Calculated properties

According to ωB97M-V/SMD//B3LYP-D4 with no outer waters, aqueous [Sn(HO2)2(OH)4]²⁻ (octahedral, singlet, ligand bound by 2 O, protonated at O ×2; ligand, in any protonation state: peroxide) has a lowest Wiberg bond order from Sn to the ligand's O of 0.39, a highest Wiberg bond order from Sn to the ligand's O of 0.45, a WBI_min(Sn–OH) of 0.48 and a max. WBI(Sn–OH) of 0.55.
According to r²SCAN+rVV10 on rescaled rev-vdW-DF2 geometries, substitutional S at a site 1.4 Å below the Mo(100) surface (S moves off-site on relaxation) (remark: the same calculation in rev-vdW-DF2 missed its lab check on pure metals; metastable, as a structure with a displaced host atom lies over 1 eV lower) has an E_f(S_Mo) referenced to H2S(g) − H2(g) and solid Mo of 0.70 eV and an energy of the impurity at this site relative to the same kind of site 4.6 Å deep (negative means more stable here) of -1.21 eV.
At the HISS level, a single H2O inserted into amorphous In-Ga-Zn oxide (3:1:1 cation ratio) as an intact molecule or an OH pair (at a site beside a void where it rests at charge 0 as two hydroxyls, with O bonded to Zn at 2.05 Å, In at 2.10 Å, In at 2.53 Å, and O bonded to In at 2.19 Å, In at 2.22 Å, In at 2.33 Å, Fermi level at the conduction band minimum, against water vapour) (remark: a learned potential made the glass; not checked against measurements, and a related check on crystals missed; without dispersion; one site in one model) shows an energy required to form the defect in charge state 0 of -0.84 eV.
At the BEEF-vdW on rescaled rev-vdW-DF2 geometries level, N absorbed interstitially just under the (0001) surface of Ru (N coverage 10.5 atoms/nm² (6 per cell), most weakly bound atom at its most stable subsurface site within 2.15 Å of the surface, the rest staying adsorbed) (remark: the same calculation in rev-vdW-DF2 missed its lab check on pure metals; reference state: metastable, as a structure with two adatoms bonded lies lower) shows an energy relative to the N adatom of 0.48 eV.
At the r²SCAN+rVV10 level, La-doped wurtzite Al0.75Sc0.25N with La on 16.7% of cation sites ((0001) film, -2% biaxial strain, one Al28Sc12La8N48 SQS) shows a density (ρ) of 4.259 g/cm3, an effective polar phonon frequency normal to the c axis of 489 1/cm and an effective polar phonon frequency (∥ c) of 438 1/cm.
At the HSE06 ΔSCF on r²SCAN+rVV10 geometries level, an F atom (in F3W; bonded to W; accepting an H bond from O; one of 3 alike) of the adsorbed product of the step O-H* + (O)2WF4* → (O)3WF3* + HF (earlier: WF6 binds at O-H and loses F as HF, then the grafted group loses F as HF to another O-H) on amorphous SiO2 bearing 4.1 OH groups per square nanometer (adsorbate coverage of 0.69 per nm²) (remark: not checked against measurements; one small patch, and a learned potential made the glass; the surface is metastable, as it has a lower form; the product may have lower forms) shows an EB(F 1s) − EB(F 1s, F bonded to W in WF6 gas) of -1.81 eV.
According to r2SCAN meta-GGA, substitutional nitrogen on the oxygen site paired with substitutional gallium on the hafnium site in HfO4Zr (Pc) (-2 charge state, polar o-phase, Hf and Zr ordered on alternate (001) planes, O site with O–Hf = 2.12–2.24 Å (×2) and O–Zr = 2.15–2.26 Å (×2)) (remark: such values missed their lab check) has an initial-state chemical shift of the oxygen 1s binding energy for one atom 2.2 Å from the centre of the defect, referenced to the perfect lattice of -0.26 eV, an initial-state chemical shift of the oxygen 1s binding energy for one atom 2.3 Å from the centre of the defect, referenced to the perfect lattice of -0.56 eV, an initial-state chemical shift of the oxygen 1s binding energy for one atom 2.4 Å from the centre of the defect, referenced to the perfect lattice of -0.24 eV, an initial-state chemical shift of the oxygen 1s binding energy for one atom 2.5 Å from the centre of the defect, referenced to the perfect lattice of -0.75 eV, an initial-state chemical shift of the oxygen 1s binding energy for one atom 2.8 Å from the centre of the defect, referenced to the perfect lattice of -0.27 eV and an initial-state chemical shift of the oxygen 1s binding energy for one atom 2.9 Å from the centre of the defect, referenced to the perfect lattice of -0.75 eV.
According to r2SCAN meta-GGA, a free-standing 1.32 nm diameter [100] nanowire of Ta (Im-3m) (25 atoms per repeat) has a fraction of bulk bonds broken in the ideal cut (bond cutoff 3.44 Å) of 22 % and a fraction of undercoordinated atoms in the ideal bulk-cut structure of 64 %.
At the r²SCAN+rVV10 level, AlCl3/Ge(111)-(2×2) adatom/rest-atom reconstruction (bare) (adsorbed as the whole molecule, 0.60 per square nanometre) shows a deformation energy of the substrate of 0.26 eV, an adsorbate preparation energy of 0.58 eV, a ΔE_int of the deformed adsorbate and slab of -2.49 eV, a nonlocal vdW term of the adsorption energy of -0.31 eV, a ΔZPE_ads of 0.01 eV and a maximum harmonic frequency of the adsorbate of 514 1/cm.
At the LAK on r²SCAN geometries level, a Ga atom (bonded to 5 O; 3.16 Å from the defect) at interstitial H (charge +1; as a hydroxyl; nearest metals Zn at 2.3 Å, Zn at 2.4 Å, Zn at 2.4 Å, In at 2.5 Å and Zn at 2.6 Å) in amorphous oxide with a metal composition of In:Ga:Zn = 1:1:4 (remark: such values missed their lab check; a learned potential made the glass; includes a lasting rearrangement of the glass; the sign means little, as η is near 1) shows a ⁷¹Ga C_Q of -17.3 MHz.
According to RPBE ΔSCF on r²SCAN+rVV10 geometries, a Cl atom (in ClMoO2; bonded to Mo) of the adsorbed product of the step MoO2Cl2 → MoO2Cl* + Cl* on bare Pt(111) (coverage 0.94 per nm²) (remark: not checked against measurements; the program warned about the relaxation's electronic state; the product may have lower forms) has a Cl 2p3/2 BE shift (after adding the work function of the surface without adsorbates, reference: Cl attached to Mo in MoO2Cl2 vapor) of -2.62 eV.
According to PBE0-D3(BJ), gaseous SiH3(NHtBu) has a dipole moment of the molecule, μ of 1.35 D, a HOMO energy, E_HOMO of -6.73 eV, a calculated ε_LUMO − ε_HOMO of 6.46 eV, a zero-point vibrational energy (ZPVE) of 428.8 kJ/mol, a S°(298 K) of 378 J/(mol K) and a strongest IR band position (harmonic) of 952 1/cm.